ordered Co2Si0.5Ge0.5 (Pmn2_1) | r²SCAN | N(E) within ~0.4 eV of EF 0.717 states/eV per atom | spin polarization near the Fermi level -39.05 % | highest spin moment of any atom 1.133 Bohr magnetons
Mn5V4O12 (C2/c) | r²SCAN+rVV10 | N(E) within ~0.4 eV of EF 0.365 states/eV per atom | spin polarization near the Fermi level 99.73 % | highest spin moment of any atom 4.124 Bohr magnetons
Sn5S6 (R-3m) | r²SCAN+rVV10 | N(E) within ~0.4 eV of EF 0.378 states/eV per atom
PdMnSb4 (P2/m), udud magnetic order | WC | N(E) within ~0.4 eV of EF 0.498 states/eV per atom | highest spin moment of any atom 1.510 Bohr magnetons
Sr3RuS6 (R-3c) | r²SCAN (remark: doubtful: the average over energy may be far from the value at the Fermi level itself, and can even change the other way) | N(E) within ~0.4 eV of EF 0.676 states/eV per atom
SnHg5Se4Te2 (Pmm2) | rMS-RPBEl | N(E) within ~0.4 eV of EF 0.451 states/eV per atom
In3AlRh2Ir2Fe4Hf4 (Fmm2) | GGA-PBEsol | N(E) within ~0.4 eV of EF 0.398 states/eV per atom
Sc3TeS2 (P-3m1), under 3 GPa | HSE06+D3(BJ) | N(E) within ~0.4 eV of EF 0.407 states/eV per atom